Simulation summary

Q: What does r2SCAN on r2SCAN+rVV10 geometries give for a surface Hf atom (bonded to 6 O, and to O of the adsorbate; 1.4 Å below the adsorbate-free surface's top heavy atom; one of 3 alike) beside intact adsorbed dicobalt hexacarbonyl tert-butylacetylene on pristine (-111) facet of m-HfO2 (coverage 0.76 per nm²) (remark: at best metastable, as a reacted form is lower)?
A: The Bader charge of Hf (ground state) is 2.65 e.